First-principles data

[r²SCAN+rVV10] triclinic Sr₃Y₂Sb₄ (space group P1): atomic volume = 32.8 Å3/atom